Computed values

We ran BEEF-vdW on SrPbHf2O6 (space group Imm2) (on the lattice of BaPbHf2O6) and found that its calculated smallest direct gap is 3.700 eV.

When ZnIn2Te2Se2 (space group C2, No. 5) is calculated with DFT (LDA), the calculated smallest direct gap is 0.553 eV.

Experimentally, AlAs (F-43m) has a smallest direct gap of 3.14 eV (zincblende, 300 K, transmission). We ran PBEsol+SOC on cubic AlAs and found that its calculated smallest direct gap is 1.798 eV.

We ran M05 on Mg2PbS3 (space group P-3m1, No. 164) (+2% biaxial strain in the (0001) plane, other dimensions held) and found that its calculated smallest direct gap is 3.221 eV.

We ran hybrid DFT (HSE06) on Cd2Zn4SOTe4 (space group C2) and found that its calculated smallest direct gap is 0.981 eV.

When CuGaI4 (space group I-4, No. 82) is calculated with hybrid DFT (HSE06), the calculated smallest direct gap is 2.927 eV.

We ran HISS+SOC on Ga6AlAsSb6 (space group Imm2, No. 44) and found that its calculated smallest direct gap is 1.179 eV and its hole mass (harmonic mean over directions) is 0.122 m_e.

Measurements on RuS2 (Pa-3) find a smallest direct gap of 1.85 eV. We ran PBE0 on pyrite-type RuS2 (space group Pa-3) and found that its calculated smallest direct gap is 2.948 eV.

When unstrained InSe (rhombohedral, R3m) is measured, the smallest direct gap is 1.35 eV. When 3R-InSe (-2% biaxial strain in the (0001) plane) is calculated with HSE06+D3(BJ), the calculated smallest direct gap is 1.557 eV, the energy relative to the unstrained cell is 6.634 meV/atom and the mean in-plane stress, positive in tension is -1.968 GPa.

We ran hybrid DFT (HSE06) on Lu4N2S2Se (space group C2/m, No. 12) and found that its calculated smallest direct gap is 2.459 eV.

When Ba2TiGeO6 (space group Fm-3m, No. 225) (on the lattice of Sr2TiGeO6) is calculated with DFT-PBEsol, the calculated smallest direct gap is 3.036 eV.

In the lab, unstrained MgO (Fm-3m) shows a band gap of 7.8 eV (direct). When MgO (space group Fm-3m) (+2% uniaxial strain along [001]) is calculated with CAM-B3LYP, the calculated smallest direct gap is 9.793 eV.